DFT results

Compound	Symmetry	System	Functional	Mean atomic volume [Å³ per atom]
MgHg$_{4}$STe$_{4}$	No. 44	[001] axis strained uniaxially by -3%	PBEsol+D3	30.9